Computed values

* Si(100)-2×1 with the dangling bond of every dimer atom saturated by one Cl, etch step (*Ge)2(*SiCl)SiCl + HCl(g) → (*Ge)(*SiCl)SiCl2 + *GeH (HCl breaking the Si-Ge back bond; Ge in place of two of the site's Si neighbours), cell area 1.18 nm²: r2SCAN+rVV10 (remark: its k-points omit Γ, so the gap may be too wide) E_HOMO − E_vac of the slab before reaction -6.16 eV, lowest unoccupied level of the slab relative to the vacuum level before reaction -4.65 eV
* a-SiO₂ with 4.1 surface OH sites per nm², etch step (*O)2SiF2 + PF3(g) → (*O)SiF3 + *OPF2 (PF3 breaking the Si-O back bond; once the site has reacted with 1 HF), 1.45 nm² slab cell, reaction at the Si with starting bonds of 1.57 and 1.58 Å to F and 1.60 and 1.61 Å to O, of which the 1.61 Å one is cleaved: r2SCAN+rVV10 (remark: one patch of a glass that a learned potential made; one site of one small amorphous model; the surface is metastable, as it has a lower form) E_HOMO − E_vac of the slab before reaction -8.03 eV, lowest unoccupied level of the slab relative to the vacuum level before reaction -1.70 eV, Δμ_⊥ per cell (initial surface → TS, outward positive) -0.24 e Å
* AlN(0001), with three F for every four top Al atoms, etch step *AlF2 + HF(g) → *AlF2-F + H (on 1 N) (HF splitting its H-F bond), cell area 1.00 nm²: r2SCAN+rVV10 (remark: one edge is a state of the slab's back; the polar slab has an unscreened field) E_HOMO − E_vac of the slab before reaction -8.38 eV, lowest unoccupied level of the slab relative to the vacuum level before reaction -4.91 eV
* amorphous Si₃N₄ with 4.3 × 10¹⁴ F/cm² and 4.3 × 10¹⁴ NH/cm², etch step (*N)2SiF2 + HF(g) + HF(g) → (*N)SiF3 + *NH + HF(g) (HF breaking the Si-N back bond, with a second HF as the proton's relay; once the site has reacted with 1 HF), 1.16 nm² slab cell, reaction at the Si with starting bonds of 1.58 and 1.58 Å to F and 1.72 and 1.74 Å to N, of which the 1.72 Å one is cleaved: r2SCAN+rVV10 (remark: its edge-sharing tetrahedra may be unusually reactive; one patch of a glass that a learned potential made; one site of one small amorphous model; the surface is metastable, as it has a lower form) top of the slab's occupied states relative to vacuum at the end of the step, with any evolved gas removed -6.06 eV, lowest unoccupied energy level of the slab relative to vacuum after the reaction step and removal of any gaseous product -1.87 eV, post-reaction outward dipole of the simulation cell minus that of the pre-reaction surface (any gas-phase product excluded) 0.14 e Å